First-principles data

Si(111) with a full monolayer of H in on-top sites, band of the N-C stretch of CH2 bonded to C and N (mixed with the N-C stretch of CH3 bonded to N; skeletal bend at Hf bonded to three N and Si; 3 modes per cell) at the reacting site after the step Si-H* + Hf(NEtMe)4 → Si-Hf(NEtMe)3* + HNEtMe, A$_{cell}$ = 1.2 nm²; r2SCAN+rVV10 (remark: the product may have lower forms); harmonic vibrational frequency (intensity-weighted average): 1175 cm⁻¹
α-cristobalite SiO$_2$(101) surface with 4.9 single silanol groups per nm², band of the antisymmetric Mo-Cl stretch of Cl bonded to Mo (the lower in wavenumber of 2 such; one mode per cell) at the reacting site before the step O-MoCl4* + NH3 → O-MoCl3(NH2)* + HCl (earlier: MoCl5 binds at O-H and loses Cl as HCl), A$_{cell}$ = 1.6 nm²; r2SCAN+rVV10 (remark: such values missed their lab check in r2SCAN+rVV10; less sure, as it couples to atoms that were held); wave number (harmonic): 376 cm⁻¹
beta-Si$_3$N$_4$, B$_{\mathrm{Si}}$–H$_{\mathrm{i}}$ pair, charge 0, C1 symmetry, local vibrational mode: the 4th highest of 4, in a phonon gap; DFT (r2SCAN) (remark: its lab check passed, but had no case like this; may lie within the host's longitudinal optical band); wave number within the harmonic approximation: 777 cm⁻¹; ω$_{harm}$ (defect H → D): 764 cm⁻¹
monoclinic HfO$_2$, Si$_{\mathrm{Hf}}$–Sn$_{\mathrm{Hf}}$ pair, charge -2, C1 symmetry, local vibrational mode: the 2nd highest of 3; DFT (r2SCAN) (remark: its lab check passed, but had no case like this; the structure may be metastable in r2SCAN); wave number within the harmonic approximation: 884 cm⁻¹; ω$_{harm}$ (defect ²⁸Si → ³⁰Si): 877 cm⁻¹
amorphous Al$_2$O$_3$ slab bearing 7.2 OH per square nanometer of surface, band of the Al-O stretch of OH bonded to Al (mixed with the bend of OH bonded to Al; the 3rd highest in wavenumber of 3 such; one mode per cell), A$_{cell}$ = 1.1 nm²; r2SCAN+rVV10 (remark: such values missed their lab check in r2SCAN+rVV10; one small patch, and a learned potential made the glass; less sure, as it couples to atoms that were held); wave number (harmonic): 678 cm⁻¹
clean Ru(0001) surface, band of the rock of CH3 bonded to C (mixed with the twist of CH2 bonded to C and S; the higher in wavenumber of 2 such; one mode per cell) at the reacting site after the step EtSH → SEt* + H* (EtSH dissociates at a bond to H), A$_{cell}$ = 1.0 nm²; rev-vdW-DF2 (remark: such values missed their lab check in r2SCAN+rVV10; the product may have lower forms); wave number (harmonic): 1205 cm⁻¹
4H-SiC(0001), with one OH on each top Si atom, band of the symmetric C-H stretch of CH3 bonded to Si (3 modes per cell) at the reacting site after the step O-H* + SiMe3(NMe2) → O-SiMe3* + HNMe2, 1.0 nm² cell; rev-vdW-DF2 (remark: an idealized termination; the product may have lower forms); harmonic vibrational frequency (intensity-weighted average): 2938 cm⁻¹